Simulation summary

Formula & Symmetry & Method & Result \\
\hline
La₈PtAg₂ & No. 12 & r2SCAN & bulk modulus K 39 GPa \\
SrRh₆Si₄ & No. 187 & r2SCAN & mean interband ε″ (800–2500 nm) 30 \\